NaCl-type GaN with 37.5% Zn and 12.5% W substitution on the cation sublattice, fully relaxed Ga24Zn18W6N48 supercell, one special quasi-random structure by r²SCAN+rVV10 (remark: not checked against measurements) -> lattice parameter a 4.349 Å
sphalerite-type GaN with Li and Hf occupying 2.08% and 4.17% of the cation sublattice, respectively, fully relaxed Ga45Hf2LiN48 supercell, one special quasi-random structure by LDA (remark: not checked against measurements) -> lattice parameter a 4.476 Å
layered hexagonal (held flat) AlN with Li on 2.08% of the cation sites and Si on 4.17% of the cation sites, stress-free, one quasi-random Al45Si2LiN48 cell by PBEsol (remark: not checked against measurements) -> lattice parameter a 3.296 Å, lattice parameter c 4.139 Å
layered hexagonal Al0.67Sc0.33N alloyed with Zn and Hf (8.33% and 8.33% of the cation sublattice, respectively), flat layers imposed, fully relaxed Al24Sc16Hf4Zn4N48 supercell, one special quasi-random structure by PBEsol (remark: not checked against measurements) -> lattice parameter a 3.479 Å, lattice parameter c 4.358 Å
polar orthorhombic (Pca21) HfO2 with Gd on 12.5% of the cation sites and compensating vacancies on 3.12% of the O sites, (111) film at 0% biaxial strain, one quasi-random Hf28Gd4O62 cell by PBEsol (remark: not checked against measurements) -> lattice parameter a 5.244 Å, cell parameter b 5.072 Å, lattice parameter c 5.121 Å
anatase TiO2:Mg,Sb (1 Mg and 2 Sb at Ti sites, 16-formula-unit cell), most stable configuration found, fully relaxed cell, C2 symmetry, ideal anatase axes with a ≤ b by r²SCAN+rVV10 (remark: not checked against measurements) -> lattice parameter a 3.799 Å, unit-cell edge length b 3.799 Å, c 9.622 Å, volume per formula unit 34.72 Å3
Ca-substituted ZnS in the layered hexagonal phase, kept flat, with Ca at 8.33% cation-site occupancy, fully relaxed Zn44Ca4S48 supercell, one special quasi-random structure by LDA (remark: not checked against measurements) -> lattice parameter a 3.964 Å, lattice parameter c 5.594 Å
layered hexagonal AlN alloyed with Zn and Zr (16.7% and 16.7% of the cation sublattice, respectively), flat layers imposed, Al32Zn8Zr8N48 SQS supercell, one configuration, coherent with wurtzite (0001) at +1% biaxial strain by PBEsol (remark: not checked against measurements) -> lattice parameter a 3.257 Å, lattice parameter c 4.565 Å